When iron (space group Im-3m) is calculated with WC, the density of states within about 0.2 eV of the Fermi level is 0.925 states/eV per atom, the mean Fermi velocity is 4.411 10⁵ m/s, the spin polarisation near the Fermi level is 38.05 % and the largest spin moment on one atom is 2.025 μB. Experimentally, it has an ordered moment of 2.2 μB (for Fe, polarized neutron diffraction). When PdNiSi4(11-20) surface (space group R-3m) (5.9 Å film) is calculated with r²SCAN (remark: doubtful), the density of states within about 0.2 eV of the Fermi level is 0.422 states/eV per atom. When HfTaC2(110) surface (space group P4/mmm) (4.5 Å film) is calculated with PBEsol, the density of states within about 0.2 eV of the Fermi level is 0.275 states/eV per atom. We ran PBEsol on the (010) surface of W2MoGeSi5 (space group Cm) (4.6 Å film) and found that its density of states within about 0.2 eV of the Fermi level is 0.530 states/eV per atom. When alpha-zirconium monosilicide(001) surface (space group Pnma) (7.9 Å film) is calculated with r²SCAN, the density of states within about 0.2 eV of the Fermi level is 0.833 states/eV per atom. When the (0001) surface of hcp Co (space group P63/mmc) (4.0 Å film) is calculated with LDA, the density of states within about 0.2 eV of the Fermi level is 0.893 states/eV per atom, the spin polarisation near the Fermi level is -60.92 % and the largest spin moment on one atom is 1.696 μB. When the (0001) surface of hcp Cu (space group P63/mmc) (8.3 Å film) is calculated with SCAN, the density of states within about 0.2 eV of the Fermi level is 0.343 states/eV per atom. We ran PBE on Ti2PtNiSi2(010) surface (space group P21/m) (5.6 Å film) and found that its density of states within about 0.2 eV of the Fermi level is 0.972 states/eV per atom.